Calculated properties

[r²SCAN+rVV10] Si(100)-2×1 slab with the dangling bond of every dimer atom saturated by one H, reaction Si-H* + Ti(NMe2)4 → Si-NMe2* + TiH(NMe2)3 (ligand's swap with surface hydrogen), 1.18 nm² cell (remark: not checked against measurements): energy barrier relative to the adsorbed reactants = 0.93 eV, energy of the activated complex with the isolated reactants taken as zero = 0.26 eV, activation barrier for the reverse reaction, starting from the adsorbed products = 0.41 eV, overall activation energy (maximum energy increase from any state to any later state, including desorption) = 1.13 eV